We ran CCSD(T)//ωB97X-D3(BJ) on the gas-phase dissociative ionization e⁻ + TaCl2(OMe) → TaCl(OMe) + Cl⁺ + 2 e⁻ (remark: not checked against measurements; a ground state's spin is unsure) and found that its thermodynamic threshold energy at 0 K is 17.59 eV.

We ran scalar-relativistic MP2 on the P–Sc pair (neutral atoms, isolated) (lowest-lying state found, measured from the free-atom dissociation limit) (remark: not checked against measurements) and found that its interaction energy at a separation of 0.5 Å is 719.9 eV, its interaction energy at a separation of 0.6 Å is 435.4 eV, its interaction energy at a separation of 0.7 Å is 285.7 eV, its interaction energy at a separation of 0.8 Å is 188.7 eV, its interaction energy at a separation of 0.9 Å is 119.6 eV and its interaction energy at a separation of 1 Å is 75.17 eV.

We ran HSE06-D3(BJ)//r2SCAN+rVV10 on the etch step (*Si)2(*SiCl)CCl + HCl(g) → (*Si)(*SiCl)CHCl + *SiCl (HCl breaking the C-Si back bond; C in place of the reacting Si atom) on Si(100)-(2×1), with one Cl on each dimer atom (1.18 nm² cell) (remark: its k-points omit Γ, so the gap may be too wide) and found that its computed pre-reaction bandgap of the thin slab with surface states is 1.91 eV, its pre-reaction highest occupied energy level of the slab with respect to vacuum is -6.53 eV, its lowest unoccupied level of the slab relative to the vacuum level before reaction is -4.62 eV, its computed HOMO–LUMO gap of the thin slab at the transition state, including surface states is 1.86 eV and its computed band gap of the thin slab with adsorbed products, including surface states is 2.04 eV.

When a Si atom (bonded to 1 H at 1.48 Å, 1 O at 1.66 Å and 2 Si at 2.35 to 2.36 Å; 0.4 Å into the Si from the Si/SiO2 interface at the channel's upper face) in a stack of HfO2/nitrided SiO2 on Si(001) is calculated with HSE06 ΔSCF (remark: atoms' shifts narrowly missed their lab check; one small model of the interface; the frozen core made Si's shifts 12% too large in test molecules), the Si 2p core-level shift with respect to the mean binding energy in the silicon interior is 1.06 eV.

We ran HSE06 on YZnAl [P6₃/mmc] (structure optimized with r2SCAN) and found that its G/A (ballistic) across (0001) is 0.327 ×10¹⁵ S/m², its G/A (ballistic) across (101̄0) is 0.457 ×10¹⁵ S/m², its G/A (ballistic) across (112̄0) is 0.474 ×10¹⁵ S/m² and its G/A (ballistic) across (101̄1) is 0.458 ×10¹⁵ S/m².

When an Sc_Al–O_N complex at the 180° domain wall lying in the (213̄0) plane of wurtzite AlN (stepped IDB* (a kink each 2½ cells), propagating through movement of those kinks, net defect charge +1, defect coordinates (0.333, 0.667, 0) and (0.667, 0.333, 0) referred to the cell of the nonpolar parent phase, one defect in each 82 Å² of wall) is calculated with r2SCAN on r2SCAN+rVV10 geometries (remark: not checked against measurements), the activation energy for motion of an equal area of pristine domain wall is 1.027 eV.

When YNi₂Ge₂ [I4/mmm] is calculated with RPBE + Boltzmann transport (remark: the same calculation in r2SCAN missed its lab check), the phonon-limited electrical resistivity along a at 373 K is 41.3 micro-ohm cm, the c-axis phonon-limited resistivity at 373 K is 21.4 micro-ohm cm and the average electrical resistivity over crystal directions at 373 K, phonon scattering only is 31.5 micro-ohm cm.

We ran harmonic transition-state theory on RPBE//rev-vdW-DF2 on NHN(ads) → N₂(ads) + H(ads) on the Rh(111) surface (remark: the saddle is mainly another motion than the bond's breaking) and found that its log10(k1/s⁻¹), forward step, T = 200 °C is 8.9, its log10(k1/s⁻¹), forward step, T = 300 °C is 9.8, its log10(k1/s⁻¹), forward step, T = 400 °C is 10.4 and its 300 °C reverse rate constant per site at unit coverages, log10(k/s⁻¹) is -3.1.